Calculated properties

Formula; Symmetry; Method; Remark; Result; experiment
RbAg2Be2F7; R32; HSE06; -; "calculated smallest valence-to-conduction band separation at the same k-point 4.42 eV; calculated band gap with SOC 4.20 eV; calculated min. direct gap (incl. SOC) 4.27 eV"; -
HfSnO4; I41/a; HSE06; -; "calculated smallest valence-to-conduction band separation at the same k-point 4.87 eV; calculated band gap with SOC 4.86 eV; calculated min. direct gap (incl. SOC) 4.86 eV"; -
aluminogermanate sodalite Na4Al3Ge3O12Cl; -; HSE06; -; "calculated smallest valence-to-conduction band separation at the same k-point 6.00 eV; calculated band gap with SOC 6.00 eV"; -
monoclinic ZrSe3; P21/m; GW (G0W0@r2SCAN); -; "calculated smallest valence-to-conduction band separation at the same k-point 1.56 eV; QP weight at the VBM 0.77; CBM quasiparticle weight Z 0.77; calculated band gap with SOC 1.22 eV; calculated min. direct gap (incl. SOC) 1.46 eV"; optical gap 1.25 eV (ZrSe3 type)
trigonal ordered Ba1.5Ca0.5GeO3; P-3m1; HSE06; -; "calculated smallest valence-to-conduction band separation at the same k-point 3.11 eV; calculated band gap with SOC 3.00 eV"; -
monoclinic KTmCl4; C2/c; HSE06; 4f levels left out; calculated smallest valence-to-conduction band separation at the same k-point 6.53 eV; -
monoclinic SrN2I2; C2/m; HSE06; -; "calculated smallest valence-to-conduction band separation at the same k-point 5.63 eV; calculated band gap with SOC 4.83 eV; calculated min. direct gap (incl. SOC) 5.35 eV"; -
triclinic C8H8Cu3I3N6S; P-1; HSE06; -; "calculated smallest valence-to-conduction band separation at the same k-point 3.34 eV; calculated band gap with SOC 3.18 eV; calculated min. direct gap (incl. SOC) 3.23 eV"; -
orthorhombic SrAg2SnSe4; I222; HSE06; -; "calculated smallest valence-to-conduction band separation at the same k-point 1.02 eV; calculated band gap with SOC 0.61 eV; calculated min. direct gap (incl. SOC) 1.02 eV"; -
monoclinic Sr2SiF8; C2/m; r2SCAN; -; calculated smallest valence-to-conduction band separation at the same k-point 7.59 eV; -
alpha′-Ga2S3; Cc; HSE06; -; "calculated smallest valence-to-conduction band separation at the same k-point 3.08 eV; calculated band gap with SOC 3.08 eV"; band gap 3.4 eV
monoclinic AgSeBr4; C2/c; HSE06; -; calculated smallest valence-to-conduction band separation at the same k-point 0.70 eV; -
monoclinic Li6NClF2; C2/m; HSE06; -; "calculated smallest valence-to-conduction band separation at the same k-point 3.05 eV; calculated band gap with SOC 3.04 eV"; -
orthorhombic Ba3GaBi3; Cmce; r2SCAN+rVV10; -; "calculated smallest valence-to-conduction band separation at the same k-point 0.21 eV; calculated band gap with SOC 0.13 eV"; -
monoclinic Cs2CuF8; C2/m; HSE06; -; calculated smallest valence-to-conduction band separation at the same k-point 2.10 eV; -
monoclinic Li3Ni2SbO6; C2/m; HSE06; -; "calculated smallest valence-to-conduction band separation at the same k-point 4.77 eV; calculated band gap with SOC 4.71 eV"; -